First-principles data

compound & symmetry & case & functional & remark & result \\
\hline
isolated neutral Ru–Tl atom pair & - & lowest potential curve found, separated-atom asymptote set to zero & scalar-relativistic CCSD(T) & not checked against measurements; lacks spin-orbit coupling, which matters here; less sure, as one determinant describes the pair poorly & interatomic potential energy U(r) at r = 1.5 Å 34.96 eV; interatomic potential energy U(r) at r = 1.6 Å 22.51 eV \\
wet-chemical oxidation of the Si-Ge bond in SiGe (Si(GeH3)(OH)2-GeH3 cluster) by aqueous H2O2 containing H3O⁺ & - & 3 additional explicit water molecules, 1 M preassociated etchant, stepwise oxidation & r2SCAN-D4/SMD//B3LYP-D4 & this method missed its lab check; the change with temperature is unreliable; ωB97M-V's barriers for Ge and SiGe are far above those from measured etch rates & log10 of the pseudo-first-order Eyring rate constant per bond in s⁻¹ at 80 °C and 1 mol/L preassociated etchant 4.1 \\
InI2⁻ formation by electron attachment to gas-phase InFI2 with loss of a neutral fluorine atom & - & - & PBE0-D3(BJ)//ωB97X-D3(BJ) & not checked against measurements & thermochemical reaction threshold ΔE(0 K) 1.08 eV \\
amorphous Si3N4 with surface densities of 4.3 NH2 and 4.3 NH per nm² & - & (cyclopentadienyl)tris(dimethylamido)hafnium adsorbed on a full inhibitor layer of CF3COOH (bound by CF3COOH + NH2* → C2O2F3* + NH3; 3.4 per nm²), less one molecule per cell,, at a gas pressure of 10 Pa, in a 1.16 nm² simulation cell & transition-state theory on ωB97M-V//r2SCAN+rVV10 & not checked against measurements; one patch of a glass that a learned potential made; the slab has a lower form; with estimated vibrations & log10(equilibrium coverage) of the molecularly adsorbed species at 250 °C, as a fraction of sites and with reactions neglected -5.4 \\
amorphous InGaZnO4 with a low mass density of 5.53 g cm⁻³ & - & O atom (bonded to 2 In and 1 Ga; 3.37 Å from the defect) at interstitial H (charge +1; as a hydroxyl; nearest metals Zn at 2.4 Å, Ga at 2.6 Å, Ga at 2.6 Å, In at 3.1 Å and Zn at 3.2 Å) & r²SCAN & such values missed their lab check; a learned potential made the glass & ¹⁷O QCC (C_Q) 5.34 MHz; EFG asymmetry parameter η 0.44 \\
diamond-cubic germanium & - & C_i, at the measured lattice, charge 0, atom: Ge with 4 Ge at 2.47 to 2.56 Å, 3.9 Å from the defect & r²SCAN & the ground state's spin is unsure & net Bader charge on Ge in the ground state -0.02 e; change in Ge Bader charge relative to the perfect crystal -0.02 e \\
amorphous phase of In-Ga-Zn-O with 3:1:1 cation stoichiometry & - & O atom (neighbours Ga at 1.95 Å (which has 4 O), In at 2.15 Å (5 O), In at 2.18 Å (5 O), In at 2.25 Å (6 O)), defect-free quenched configuration #4, spectral broadening 1 eV, measured ZnO peak used as the energy calibration standard & LAK with a full core hole on r2SCAN geometries & such values missed their lab check; a learned potential made the glass & E_onset (O K-edge, σ = 0.25 Mb) 532.13 eV; spectral centroid Ec of the oxygen K-edge absorption in the range 528 to 548 eV 538.55 eV; O K-edge XAS peak position (1st of 3 peaks) 533.5 eV; position of the 2nd of 3 oxygen K-edge absorption peaks 536.5 eV; position of the 3rd of 3 oxygen K-edge X-ray absorption peaks 538.4 eV \\
4H-SiC & P63mc & P on C's site next to interstitial C, 4H polytype, charge +1, C1 symmetry, local vibrational mode: the 2nd highest of 2 & PBEsol at r2SCAN's lattice & may lie within the host's longitudinal optical band & harmonic frequency ω 942 cm^-1 \\
isolated neutral Co–Te atom pair & - & lowest-energy state found, zero impact parameter, as a function of c.m. collision energy & scalar-relativistic PBE0 & not checked against measurements & r_min at 1000 eV 0.621 Å; r_min at 3000 eV 0.4477 Å \\
amorphous phase of In-Ga-Zn-O with 2:1:1 cation stoichiometry & - & In atom (bonded to 6 O at 2.08 to 2.31 Å), quenched, defect-free, sample ID 3 & r2SCAN with semicore states & such values missed their lab check, which had only other elements; a learned potential made the glass & ¹¹⁵In NMR quadrupolar coupling parameter C_Q 153 MHz \\
gas-phase reaction [Zr(OEt)4]2 → 2 Zr(OEt)4 & - & - & ωB97M(2)//PBE0-D3(BJ) & not checked against measurements & ΔH_diss at 298 K 158.1 kJ/mol \\
SnS-structured monolayer SnTe & - & at +4% biaxial strain, in a form with the cell's two metals shifted opposite ways, on the polar form's lattice & r²SCAN & not checked against measurements & ΔE vs. the polar structure 86.44 meV per 4-atom cell \\